DFT results

* orthorhombic InAgTeS4 [Imma]: DFT-r2SCAN dE_g/dP -3.3 meV/GPa, calculated band gap volume deformation potential 0.21 eV, calculated direct band gap deformation potential ∂E_g,dir/∂ln V -0.18 eV, bulk modulus of elasticity 64.6 GPa
* TmVO4 [I41/amd]: DFT-r2SCAN (remark: 4f levels left out) dE_g/dP 7.1 meV/GPa, calculated band gap volume deformation potential -1.07 eV, calculated direct band gap deformation potential ∂E_g,dir/∂ln V -1.07 eV, bulk modulus of elasticity 151 GPa
* ZnAlPSe [R3m]: DFT-r2SCAN dE_g/dP -24.4 meV/GPa, calculated band gap volume deformation potential 1.89 eV, calculated direct band gap deformation potential ∂E_g,dir/∂ln V -4.75 eV, bulk modulus of elasticity 77.4 GPa
* triclinic C16H24N6O8 [P-1]: r²SCAN+rVV10 dE_g/dP -106 meV/GPa, calculated band gap volume deformation potential 2.03 eV, calculated direct band gap deformation potential ∂E_g,dir/∂ln V 2.02 eV, bulk modulus of elasticity 19.1 GPa
* orthorhombic VMg2CaF8 [Cmmm]: r²SCAN+U dE_g/dP 11.9 meV/GPa, calculated band gap volume deformation potential -1.13 eV, calculated direct band gap deformation potential ∂E_g,dir/∂ln V -1.13 eV, d ln M/d ln V 0.01, bulk modulus of elasticity 95.7 GPa
* orthorhombic MgH4C4O6 [I222]: DFT-r2SCAN dE_g/dP -58.5 meV/GPa, calculated band gap volume deformation potential 2.72 eV, calculated direct band gap deformation potential ∂E_g,dir/∂ln V 2.20 eV, bulk modulus of elasticity 46.5 GPa
* monoclinic IrSbS [P2_1/c]: DFT-r2SCAN dE_g/dP 19.5 meV/GPa, calculated band gap volume deformation potential -2.87 eV, calculated direct band gap deformation potential ∂E_g,dir/∂ln V -2.70 eV, bulk modulus of elasticity 147 GPa
* monoclinic MnCu5F12 [C2/m]: r²SCAN+U dE_g/dP -26.8 meV/GPa, calculated band gap volume deformation potential 2.55 eV, d ln M/d ln V 0.16, bulk modulus of elasticity 95.4 GPa